Computed values

According to HSE06, the (11-20) surface of NbW2AlN4 (#156) (6.0 Å film) has an E_vac − E_CBM of 3.40 eV.